Calculations on ordered Hf₀.₅Zr₀.₅NbO₄ (I4̄2m) with r2SCAN (remark: doubtful: it includes the strain energy of another functional's geometry) yield an excess enthalpy over a mechanical mixture of P4̄m2 HfNbO₄ and P4̄m2 ZrNbO₄ of -0.049 meV atom⁻¹.